Calculations on the [WF3(OH)3]²⁻ anion in water (octahedral triplet, two unpaired electrons) with ωB97M-V/SMD//B3LYP-D4 with no outer waters yield a WBI of the W-F bond of 0.46, a minimum W–OH Wiberg bond order of 0.65 and a maximum tungsten–hydroxide bond order (Wiberg) of 0.70.